Calculated properties

compound, symmetry, system, theory, remark, smallest-magnitude principal value of the ²⁷Al hyperfine tensor [MHz], intermediate-magnitude principal value of the ²⁷Al hyperfine tensor [MHz], ²⁷Al principal hyperfine constant Aii (largest in magnitude) [MHz]
alpha-alumina, -, "Sb(Al), charge -1, spin 1/2, about C3 symmetry, nucleus: Al with 6 O at 1.80 to 1.99 Å, 3.94 Å from the atom with the most spin, mean of 3 alike", hybrid DFT (HSE06), the isotropic part lacks core polarization, 2.83, 3.26, 4.50
aluminum nitride, -, "V(Al)-V(N) pair, charge -1, spin 1/2, about Cs symmetry, nucleus: Al with 4 N at 1.87 to 1.93 Å, 5.05 Å from the atom with the most spin, mean of 2 alike", hybrid DFT (HSE06), the isotropic part lacks core polarization, 5.46, 5.61, 7.87
alpha-quartz SiO2, P3221, "Al on Si's site next to As on Si's site, charge +1, spin 1/2, about C1 symmetry, nucleus: Al with 4 O at 1.68 to 1.81 Å, part of the defect, 1.81 Å from the atom with the most spin", hybrid DFT (HSE06), "HSE06, which gave the structure, may spread the hole too far; the isotropic part lacks core polarization", -24.7, -26.8, -27.5